{"formula": "Mg₂Zn₃Al", "sg": "R3̄m", "xc": "r2SCAN+D3(BJ)", "V/N [Å³ per atom]": 16}
{"formula": "Zr₃VN₄", "sg": "Pmm2", "xc": "DFT (PBEsol)", "E_form [eV atom⁻¹]": -1.6}
{"formula": "Pb₂SnS₂Se", "sg": "P3m1", "xc": "HSEsol", "remark": "doubtful: the gap is so narrow that the bands may be inverted", "directionally averaged hole effective mass (harmonic mean) [mₑ]": 0.098}
{"formula": "Au₂CdSiS₃Te", "sg": "Cm", "xc": "rev-vdW-DF2", "remark": "doubtful: it includes the strain energy of another functional's geometry", "E_form [eV atom⁻¹]": -0.3}
{"formula": "SrAlSiO₄F", "sg": "C2/c", "xc": "r2SCAN+D3(BJ)-ATM", "electron effective mass [mₑ]": 0.45}
{"formula": "MgTaCo₂", "sg": "P4/mmm", "case": "+1.6% isotropic strain within the (001) plane", "xc": "MS-B86bl", "net magnetic moment μ [Bohr magnetons per atom]": 0.3}
{"formula": "ZrTiC", "sg": "P6̄2m", "xc": "rev-vdW-DF2", "remark": "doubtful: it includes the strain energy of another functional's geometry", "E_form [eV atom⁻¹]": -0.4}
{"formula": "MgRuPdIn", "sg": "F-43m", "case": "-1.6% biaxial strain in the (111) plane", "xc": "DFT (PBEsol)", "calculated energy band gap [eV]": 0.0}